crystal & case & theory & remark & emission peak if radiative (electron capture at charge -1) [eV] \\
\hline
corundum (aluminium oxide) & aluminum-site silver & r2SCAN with HSE06 band edges & such peaks were too low in GaN & 2.69 \\